## reaction NH3* + F* → NH2* + HF* on Rh(111) precovered with 11.9 F per nm², 1.01 nm² surface supercell
RPBE//rev-vdW-DF2 results
remark: the barrier may be too high, as the path starts above the reactants' lowest state; the saddle has no imaginary mode on a rigid slab; it binds differently on the clean surface
transition-state energy relative to that on the clean surface, both referenced to the gas phase: 1.49 eV

## oxygen interstitial close to the amorphous Al2O3/amorphous In3GaZn2O8 interface, depth 6.2 Å in a-In3GaZn2O8 from interface 2, q = +2: 1 In and 2 O neighbours, q = -2: 2 In and 1 Zn neighbours
DFT-HSE06 results
remark: one site in one model; a metastable level; the glass itself may hold the carrier; the defect moves or rebonds away from this site; its depth differs with its charge; this method missed its lab check; includes rebonding
configuration coordinate displacement ΔQ for the 0/-1 transition: 15.0 amu^½ Å